First-principles data

| compound | space group | system | method | result |
|---|---|---|---|---|
| Mn8Co13Sb8(10-14) slab | R3m | - | DFT (r2SCAN) | surface energy 1.49 J/m2 |
| Sr5LaV2O7N3 | P21 | - | hybrid DFT (HSE06) | computed band gap 2.15 eV |
| LaNiSi | I41md | - | DFT (r2SCAN) | spin polarisation of the current, negative for the minority spin 0.00 %; lowest plasma frequency of any direction 2.24 eV; highest plasma frequency of any direction 2.94 eV; resistivity times mean free path 20.6 10⁻¹⁶ Ω m²; resistivity times mean free path, along the best axis 17.4 10⁻¹⁶ Ω m²; resistivity times mean free path, along the worst axis 33.2 10⁻¹⁶ Ω m² |
| ZrCu2As2 | P-3m1 | - | DFT (r2SCAN) | volume 17.1 Å³/atom |
| CoTaO4 | I41md | neutral O-site vacancy (V_O), under oxygen-rich conditions | DFT (r2SCAN) | defect formation energy 3.17 eV |
| HfZr2P(111) slab | P42/n | - | DFT (r2SCAN) | work function 3.62 eV |
| Pt4Zn(121) slab | I4/m | - | DFT (r2SCAN) | surface energy 1.50 J/m2 |
| BaLa2GeSe2 | Cmcm | - | r2SCAN+rVV10 | net moment 0.00 μB/atom |